Computed values

Ge<sub>7</sub>S<sub>2</sub>SeTe<sub>4</sub> [#160], -0.8% isotropic strain within the (0001) plane by r2SCAN -> strain component in the direction normal to (0001) 1.244 %
Co<sub>6</sub>NiTa<sub>2</sub>V<sub>2</sub> [#156], -3% isotropic strain within the (0001) plane by r2SCAN -> strain component in the direction normal to (0001) 2.473 %
TaMo3Se8 [P-6m2], +0.8% biaxial strain in the (0001) plane by r²SCAN+D3(BJ) -> strain component in the direction normal to (0001) -0.327 %
W<sub>5</sub>MoN<sub>6</sub> [#156], +2% isotropic strain within the (0001) plane by r2SCAN -> strain component in the direction normal to (0001) -1.412 %